## gaseous Hf(EtCp), name: (ethylcyclopentadienyl)hafnium
ωB97M-V//ωB97X-D3(BJ) results
remark: not checked against measurements; a ground state's spin is unsure; spin-contaminated
adiabatic ionization energy: 5.83 eV

## H_i near the m-HfO2(001)/a-SiO2 interface, 4.4 Å into the amorphous SiO2 from interface 2, bonded to 1 O at charge +1, bonded to 1 Si at charge -1
HSE06 hybrid DFT results
remark: one site in one model; a metastable level; its depth differs with its charge; this method missed its lab check
transition level above valence band of monoclinic HfO2 (+1/0): 4.68 eV
transition level below conduction band of monoclinic HfO2 (+1/0): 1.00 eV
transition level above valence band of amorphous SiO2 (+1/0): 5.29 eV
transition level below conduction band of amorphous SiO2 (+1/0): 2.18 eV

## TiI4 adsorbed on fluorinated α-Al2O3(0001), with 15.3 bridging F per nm², coverage 0.73 per nm², intact
r²SCAN+rVV10 results
shortest nonbonded distance from adsorbate I to surface F: 3.56 Å
largest change in I-Ti bond length on adsorption: 0.002 Å

## ScF3(100) surface at a six-coordinate site, reaction Sc* + 3 F* + CH4(g) → Sc vacancy + ScF2(CH3)(g) + HF(g) at a top Sc atom (originally bonded to 6 F), 1.62 nm² cell
rev-vdW-DF2//r²SCAN+rVV10 results
remark: r2SCAN+rVV10 missed its lab check on which materials etch; includes a rearrangement of the surface; the vacancy's form may be peculiar to r2SCAN+rVV10
overall reaction energy per atom removed: 6.96 eV